With r2SCAN+rVV10, we obtain for an adatom of S on free-standing monolayer MoS2 (2H) under 2% biaxial compression a most stable charge with Fermi level in mid gap of 0.00 e.

Calculations on an adatom of Li on free-standing monolayer 2H-WSe2 with rev-vdW-DF2 yield a most stable charge with Fermi level in mid gap of 1 e.

With HSE, we obtain for interstitial silicon within the layer of free-standing single-layer 2H-MoSe2 a most stable charge with Fermi level in mid gap of 0.00 e and an only stable charge of 0.00 e.

Calculations on Se-site N in free-standing GaSe single layer with r2SCAN+rVV10 yield a most stable charge with Fermi level in mid gap of -1 e.

With dielectric-dependent range-separated hybrid r2SCAN, we obtain for Mo-site Ni in free-standing 2H-MoTe2 single layer a most stable charge with Fermi level in mid gap of 0.00 e, a highest stable charge of 1 e and a lowest stable charge of -1 e.

Calculations on intralayer interstitial Zr in free-standing monolayer ZrS2 (1T phase) with r2SCAN+rVV10 (remark: a further charge may be stable) yield a most stable charge with Fermi level in mid gap of 2 e.

Calculations on Ti adatom on freestanding monolayer 1T-SnSe2 with dielectric-dependent range-separated hybrid r2SCAN yield a most stable charge with Fermi level in mid gap of 1 e, a highest stable charge of 2 e and a lowest stable charge of 0.00 e.

With HSE, we obtain for N_i (within the layer) in free-standing single-layer WSi2N4 (remark: a charge is only barely stable) a most stable charge with Fermi level in mid gap of -1 e, a highest stable charge of 1 e and a lowest stable charge of -1 e.